Calculated properties

the reaction Ir(CH2CHCHCH2)(Cp)* → Ir(CH2CHCCH2)(Cp)* + H* on Ir(111) precovered with 7.4 O per nm², 1.61 nm² cell; rev-vdW-DF2 (remark: this method missed its lab check on clean surfaces' barriers; any barrier to entering the layer is left out); energy of the transition state relative to the gas-phase reactant -0.60 eV